| Crystal | Space group | Case | Functional | Result |
|---|---|---|---|---|
| LiAg2PCl6 | R3 | -3% biaxial strain in the (0001) plane | r2SCAN+D3(BJ) | computed E_g (direct) 3.276 eV |
| Ag3CuAl4 | No. 47 | - | DFT-PBEsol | reflectance at 589 nm 79.51 %; 589 nm refractive index 1.343; k (589 nm) 4.554; k (193 nm) 1.772 |
| C5H9NO6S | No. 2 | +1.5% axial strain in the [001] direction | DD-r2SCANH | computed E_g (direct) 6.974 eV |
| AuScTe2 | No. 122 | - | DFT-HSE06 | ΔH_f -0.75 eV/atom |